{"formula": "HgGa4P4Se", "sg": "R3m", "case": "Si on Ga's site, site 3a at 0 0 0.8", "xc": "r2SCAN with HSE06 band edges", "(+/0) donor level above the valence band [eV]": 1.62, "donor ionization energy (+/0) [eV]": 0.01}
{"formula": "half-Heusler TaCoSn", "sg": "F-43m", "case": "Ta vacancy, in the growth that favours it most", "xc": "r2SCAN with HSE06 band edges", "formation energy (EF = Eg/2) [eV]": 3.06}
{"formula": "tetragonal LaCu2O4(0 0 1) slab", "sg": "I4_1/a", "case": "half a layer of Cu termination above 2 O, from the bulk band edges", "xc": "r2SCAN", "IP [eV]": 4.35}
{"formula": "CsCl-type RuAl", "case": "dilute Bi dopant", "xc": "r2SCAN", "remark": "it replaces Al", "dissolution enthalpy under solute-saturated conditions [eV]": 1.61, "solute relaxation volume [Å³ per solute atom]": 10.2, "vacancy–solute binding energy at the most strongly binding neighbor site [eV]": 0.54}
{"formula": "AlN", "case": "complex of boron substituting for aluminum and lithium substituting for aluminum", "xc": "r2SCAN", "remark": "the host may rearrange around B_Al–Li_Al(+1)", "(+/0) donor level above the valence band [eV]": 0.14}
{"formula": "MgSiAsP", "sg": "Cc", "case": "P vacancy", "xc": "DD-RSH-CAM", "remark": "further charges may be stable", "(3+/+) transition level above the valence band [eV]": 0.37, "(3+/+) transition level below the conduction band [eV]": 1.64, "(+/0) donor level above the valence band [eV]": 1.03, "donor ionization energy (+/0) [eV]": 0.98, "acceptor ionization energy (0/-) [eV]": 1.34, "(0/-) acceptor level below the conduction band [eV]": 0.67}
{"formula": "trigonal Te", "case": "substitutional nitrogen atom, at the defect's most favorable μ limit", "xc": "r2SCAN+rVV10 with HSE06 band edges", "formation energy (EF = Eg/2) [eV]": 3.55}
{"formula": "hexagonal YPdIn(11-20) slab", "sg": "P-62m", "case": "2 In termination above 3 Pd", "xc": "r2SCAN", "electron work function [eV]": 3.95}
{"formula": "orthorhombic Sr2TbAlSe5", "sg": "Cmc2_1", "case": "terbium monovacancy", "xc": "r2SCAN+rVV10 with HSE06 band edges", "remark": "further charges may be stable; 4f levels left out", "(2-/3-) triple acceptor level above the valence band [eV]": 1.47, "(2-/3-) triple acceptor level below the conduction band [eV]": 0.99}
{"formula": "C14 Laves phase TaFe2(10-11) slab", "case": "half a layer of Ta termination above TaFe", "xc": "r2SCAN", "electron work function [eV]": 4.12}
{"formula": "orthorhombic Ca2HfO4", "sg": "Pbam", "case": "antisite calcium on the hafnium sublattice", "xc": "HSE06", "(-/2-) double acceptor level above the valence band [eV]": 1.22, "(-/2-) double acceptor level below the conduction band [eV]": 4.25}
{"formula": "tetragonal CaMnC", "sg": "P4/nmm", "xc": "r2SCAN+rVV10", "first-neighbor distance r(Mn–C) [Å]": 2.00, "first-neighbor distance r(Ca–C) [Å]": 2.82}